Formula & Space group & Theory & Formation enthalpy [eV per atom] \\
\hline
Ba₅Se₄Te & I4/m & r2SCAN & -2.32 \\